- Ba7Al4Sb9 in Pmmn, (110) surface, ending in half a plane of Sb over Ba: r2SCAN+rVV10 specific surface energy 0.71 J m-2